formula	symmetry	method	result
TlAlSi<sub>2</sub>Te<sub>6</sub>	P1, No. 1	HSEsol	theoretical smallest direct gap 2.26 eV; mass per unit volume 5.37 g/cc; decomposition energy (negative if stable) 14 meV atom⁻¹
KNaAu2O4	C2/m	HSE06 hybrid DFT	theoretical smallest direct gap 3.42 eV